With RPBE//rev-vdW-DF2, we obtain for the reaction SiCl* → Cl* + Si* on Si-terminated NbSi₂(10-12) (remark: not checked against measurements) a ΔrE for separately adsorbed species of 0.00 eV.
Calculations on Si–O bond cleavage in Si(OH)₃-OSi(OH)₃ (a cluster model of SiO₂) by H₂F₃⁻ in aqueous solution (3 extra explicit H2O, [etchant] = 1 M, associative pathway) with PBE0-D3(BJ)/SMD//B3LYP-D4 (remark: this method missed its lab check; the change with temperature is unreliable) yield a per-bond log10 TST rate (rate in s⁻¹) for 1 M etchant at T = 80 °C of 6.0.
Calculations on tetragonal (P42/nmc) HfO2 with Mg on 6.25% of the cation sites and compensating vacancies on 3.12% of the O sites (clamped to the polar phase's (111) plane at 0% biaxial strain, in its own lowest orientation, one quasi-random Hf30Mg2O62 cell) with DFT (PBEsol) (remark: not checked against measurements; the tetragonal cell is distorted, and is tetragonal only on average) yield a short lattice constant of the pseudocubic cell of 5.043 angstrom, a pseudocubic lattice parameter bpc, with apc ≤ bpc ≤ cpc of 5.070 angstrom and a length of the longest pseudocubic cell edge of 5.119 angstrom.
Calculations on a surface Ti atom (bonded to 8 Si, and to N of the adsorbate; level with the adsorbate-free surface's top heavy atom) beside intact adsorbed pyridine on bare, unpassivated (001) surface of the C54 polymorph of TiSi₂ (surface concentration Γ = 0.64 nm⁻²) with RPBE ΔSCF on r2SCAN+rVV10 geometries (remark: its lab check passed, but had no case like this; the thin slab distorts; the surface is metastable, as it has a lower form; its calibration, in a metal, may not carry over) yield a binding energy of the Ti 2p3/2 photoemission line (zero at the Fermi level, calibrated using one measured line) of 453.94 eV.
Calculations on the gas-phase dissociative ionization e⁻ + Ti(NEtMe) → Ti⁺ + NEtMe + 2 e⁻ with ωB97M-V//ωB97X-D3(BJ) (remark: not checked against measurements; unsure, as CCSD(T) disagrees; a ground state's spin is unsure) yield a thermodynamic threshold (T = 0 K) of 9.26 eV.
With ωB97M-V/SMD//B3LYP-D4, we obtain for the aqueous cleavage of the Si-C bond of Si(OH)3-CH2SiH3 (a cluster model of SiC or SiCO) by water (4 further explicit waters, in pure water, associative path) (remark: this method missed its lab check) an in vacuo electronic energy contribution to the free energy of activation at 25 °C of 105.5 kJ mol⁻¹, a continuum solvation term of the activation Gibbs energy ΔG‡ at 25 °C of 12.7 kJ mol⁻¹, a zero-point energy contribution to the Gibbs free energy of activation at 25 °C of 7.5 kJ mol⁻¹, a thermal enthalpy term ΔH‡_therm of the Gibbs energy of activation at 25 °C of -6.1 kJ mol⁻¹ and an entropic contribution (−TΔS‡) to the Gibbs free energy of activation at 25 °C of 62.2 kJ mol⁻¹.
Calculations on an O atom (bonded to 1 In, 1 Ga and 1 Zn; 2.97 Å from the defect) at an O vacancy holding one H (charge +1; as H on metal; the missing O was bonded to 1 In, 1 Ga and 2 Zn; nearest metals Zn at 2.0 Å, Zn at 2.0 Å, In at 2.2 Å, Ga at 2.5 Å and Zn at 3.4 Å) in amorphous In-Ga-Zn oxide (In:Ga:Zn = 1:1:2) with HSE06 on r2SCAN geometries (remark: such values missed their lab check; a learned potential made the glass) yield an electric quadrupole coupling constant C_Q of the O-17 nucleus of 6.12 MHz.
Calculations on an In atom (bonded to 5 O at 2.00 to 2.25 Å) in amorphous ternary oxide containing indium and zinc in a mole ratio of 1 to 3 (defect-free, melt-quenched sample 2) with r2SCAN meta-GGA (remark: such values missed their lab check, which had only other elements; a learned potential made the glass) yield an indium-115 quadrupolar coupling C_Q of -314 MHz and a quadrupolar asymmetry parameter ηQ of 0.32.
Calculations on an N atom (in C8H26N4Zr; bonded to 2 C and Zr; one of 2 alike) of reacted Zr(NMe2)4 (turned into C8H26N4Zr (with H2 from the slab, on O)) on 4H-SiC(0001), with one OH on each top Si atom (coverage 1.02 per nm²) with HSE06 ΔSCF on r2SCAN+rVV10 geometries (remark: not checked against measurements; an idealized termination; other products may be lower) yield a core-level shift (CLS) of N 1s relative to N with 2 C and one Zr as bonded neighbours in the isolated Zr(NMe2)4 molecule of -0.36 eV.
Calculations on the point defect Cr(Ga) in α-GaN (charge +1, spin 1, about C3v symmetry, nucleus: Ga with 4 N at 1.94 to 1.95 Å, 5.52 Å from the atom with the most spin, mean of 3 alike) with r2SCAN on HSE06 geometries (remark: the sign means little, as η is near 1) yield an e²qQ/h for ⁶⁹Ga of 2.81 MHz.
With r2SCAN + Boltzmann transport with a constant relaxation time, we obtain for ZrTe3 [P21/m] (r2SCAN structure, axes b < a < c) (remark: this method missed its lab check on Hall coefficients for a constant mean free path; without dispersion, so weakly bound layers or chains may lie too far apart; a component's sign depends on the scattering that is assumed; so anisotropic that a polycrystal's value can lie far from the mean; numerically unsure, as it hardly conducts in one direction) an ordinary Hall coefficient R0 in the weak-field limit at 295 K, averaged over directions (negative for electron-like carriers) of -12.8 ×10⁻¹⁰ m³/C.
With DFT-LDA, we obtain for NaCl-type AlN with Cr substituting 8.33% of the cations (relaxed lattice parameters and positions (zero stress), one Al₄₄Cr₄N₄₈ SQS, no configurational averaging) (remark: the same calculation in r2SCAN+rVV10 missed its lab check; an electronic state is unsure) an energy relative to the wurtzite phase of 54.8 meV per formula unit.
Calculations on the point defect Hf(Ta) in B-Ta₂O₅ with HSE06 hybrid DFT (remark: spin-orbit coupling matters here, and is left out; less sure for a partly filled d or f shell; the host's gap is unsure) yield a transition level ε(1+/1-) measured from the VBM of 0.92 eV and a transition level ε(1+/1-) measured down from the CBM of 3.84 eV.
Calculations on the reaction Si-H* + Hf(NMe2)4 → Si-Hf(NMe2)3* + HNMe2 (ligand exchange on a hydrogen-ended surface) on Si₀.₅Ge₀.₅(100)-(2×1):H surface (one H per dimer atom) (1.22 nm² simulation cell) with r2SCAN+rVV10 (remark: one random arrangement of the alloy) yield a ZPE shift of the forward reaction barrier, from the adsorbed state of -0.04 eV, a zero-point vibrational energy (ZPVE) correction to the TS energy, relative to the separated reactants of -0.02 eV, a zero-point correction to E_ads before reaction of 0.02 eV and a ΔZPE of reaction (separated reactants → separated products) of 0.11 eV.
Calculations on the reaction Ru(chd)(CO)3 → RuC9H8O3(NH2)* (in which the surface's Si-N bond parts, with what it took from the surface in brackets; Ru(chd)(CO)3 = tricarbonyl(1,3-cyclohexadiene)ruthenium) on amorphous Si3N4 with 4.3 NH2 and 4.3 NH per nm² (1.16 nm² cell) with optB88-vdW//r2SCAN+rVV10 (remark: not checked against measurements; its edge-sharing tetrahedra may be unusually reactive; one patch of a glass that a learned potential made; the slab has a lower form) yield an energy of the adsorbed products relative to the separated reactants of -0.63 eV.
With PBE0-D3(BJ)//ωB97X-D3(BJ), we obtain for the gas-phase bond fission of RuFCl yielding RuF + Cl (remark: not checked against measurements) a bond strength (BDE, 0 K) of 4.31 eV.
With harmonic transition-state theory on RPBE//rev-vdW-DF2, we obtain for the step TiHF₃* + H* → TiF₃* + H₂* on the Al-terminated γ-TiAl(110) surface (remark: the saddle is only one stage's, and another may be higher; DFT didn't follow the whole path) a log10 of the forward reaction rate per site in s⁻¹ at unit coverages and 200 °C of 0.5, a log10 of the forward reaction rate per site in s⁻¹ at unit coverages and 300 °C of 2.8 and a log10 of the forward reaction rate per site in s⁻¹ at unit coverages and 400 °C of 4.4.
Calculations on gaseous RuHF⁺ (quartet, cation of: fluorohydridoruthenium) with ωB97X-D3(BJ) yield a zero-point energy correction of 0.223 eV.
With LAK on r2SCAN geometries, we obtain for a Ga atom (bonded to 5 O; to 6 O without the defect; 2.32 Å from the defect) at an O vacancy holding one H (charge +1; as H on metal; the missing O was bonded to 1 In and 3 Ga; nearest metals Ga at 2.0 Å, Ga at 2.3 Å, Ga at 2.4 Å, In at 2.5 Å and Ga at 3.7 Å) in amorphous form of InGaZnO₄ (remark: such values missed their lab check; a learned potential made the glass) a ⁷¹Ga quadrupole coupling constant (C_Q) of 16.7 MHz.
Calculations on SiH3F adsorbed on Si-terminated CoSi2(111) with rev-vdW-DF2 yield a length of the F–Si bond in the adsorbed state of 1.61 angstrom and a length of the Si–H bond in the adsorbed state of 1.49 angstrom.
With HISS, we obtain for an O vacancy near the interface of amorphous SiO2 on amorphous InGaZnO4 (model 2) (1.3 Å into the amorphous InGaZnO4 from interface 2, total charge 0, reaction: the O vacancy + H2 → 2 H on its cations) (remark: one path at one site in one model; an end point may not be fully relaxed; more than one step, with one saddle converged; not checked against measurements) an Ea,rev of 1.56 eV.
Calculations on Ce-alloyed polar Pca2₁ ZrO₂ with Ce on 6.25% of cation sites ((001) film with εxx = εyy = -1% in the film plane, one quasirandom Zr₃₀Ce₂O₆₄ supercell, monodomain, index 1 for the long axis, index 3 for the polarization direction relative to fluorite) with r2SCAN+rVV10 yield a frozen-ion piezoelectric constant e33 of 0.68 C/m2, a relaxed-ion minus clamped-ion piezoelectric constant e33 of -2.13 C/m2 and a clamped-ion elastic modulus C33 of 425 GPa.
Calculations on a 3-atom Ti cluster on Si(111), with one H on each top Si atom (lowest form found, including any reaction with the surface) with rev-vdW-DF2 (remark: the same calculation in r2SCAN+rVV10 missed its lab check; it reacts with the surface, and a lower structure may well be missing) yield an energy released per atom when isolated adatoms aggregate into the cluster (positive if exothermic) of 1.82 eV, a ΔE per atom relative to bulk metal of 0.91 eV and a cluster binding energy per atom with respect to atoms in vacuum (> 0 if bound) of 4.47 eV.
Calculations on wurtzite-structure AlN containing 12.5 at.% beryllium and 12.5 at.% titanium relative to total cations (relaxed lattice parameters and positions (zero stress), one Al₃₆Be₆Ti₆N₄₈ SQS, no configurational averaging) with r2SCAN meta-GGA (remark: the same calculation in r2SCAN+rVV10 missed its lab check) yield an ion-clamped dielectric constant perpendicular to c of 4.83 and an extraordinary component of the high-frequency dielectric tensor, E ∥ c of 5.17.
Calculations on gaseous VCl2⁺ (triplet, cation of: vanadium dichloride) with ωB97M-V//ωB97X-D3(BJ) (remark: the singlet is spin-contaminated, so the true gap is probably about twice this) yield a triplet-to-singlet electronic energy change of 0.44 eV.
Calculations on one Bi atom on free-standing monolayer 1H-WSe2 with a vacancy of one W and three of its Se neighbours (cut from the upper face) with rev-vdW-DF2 on r2SCAN+rVV10 geometries (remark: not checked against measurements; leaving the opening costs more) yield an activation energy for passing through the sheet from above, starting from the landing site of 1.33 eV and a penetration barrier from below, relative to the landing site of 1.29 eV.
With B3LYP-D4/C-PCM with no outer waters, we obtain for aqueous [GaCl6]³⁻ (octahedral, singlet) a d_min(Ga–Cl) of 2.441 angstrom and a Ga–Cl bond length (max) of 2.450 angstrom.
Calculations on the gas-phase reaction Al(C2H5)3 → Al(C2H5) + CH3CH2CH2CH3 with rev-vdW-DF2//PBE0-D3(BJ) (remark: not checked against measurements) yield a reaction enthalpy at 298 K of 107.7 kJ mol⁻¹.
Calculations on an isolated system of one neutral strontium atom and one neutral osmium atom (lowest-energy electronic state found) with scalar-relativistic r2SCAN yield an excitation energy from the lowest to the next electron configuration found at 0.35 Å of 0.03 eV, an excitation energy from the lowest to the next electron configuration found at 0.4 Å of 0.12 eV, an excitation energy from the lowest to the next electron configuration found at 1.6 Å of 0.99 eV, an excitation energy from the lowest to the next electron configuration found at 1.8 Å of 0.28 eV, an excitation energy from the lowest to the next electron configuration found at 2 Å of 0.91 eV and an excitation energy from the lowest to the next electron configuration found at 2.2 Å of 0.19 eV.
With rev-vdW-DF2, we obtain for parallel-stacked bilayer PtSe₂ (AbC AbC) (anion positions in capital letters, lowest atomic plane first) (remark: not checked against measurements) an ω_shear (rigid layers) of 25.9 1/cm and a layer-breathing mode (LBM) frequency for rigid layers of 26.3 1/cm.
With detailed balance with unit sticking on optB88-vdW//rev-vdW-DF2, we obtain for Al(Me-amd)I2/IrAl(110) (Al/Ir termination) (Me-amd: N,N'-dimethylacetamidinate) (remark: the same calculation in rev-vdW-DF2 missed its lab check on binding energies; an adsorbate has partly split; some starts fell apart, so it may be short-lived) a log10 of the thermal desorption rate constant k_des in s⁻¹ at 200 °C of -5.5, a log10 of the thermal desorption rate constant k_des in s⁻¹ at 300 °C of -0.9 and a log10 of the thermal desorption rate constant k_des in s⁻¹ at 400 °C of 2.4.
Calculations on gaseous InBr3(C2H4) with PBE0-D3(BJ) yield a distance from the central In to the ligand Br atom of 2.462 angstrom, a distance from the central In to the ligand C atom of 2.758 angstrom, a central In atomic charge from intrinsic atomic orbitals of 0.79 e and a net Bader charge on the In center of 1.44 e.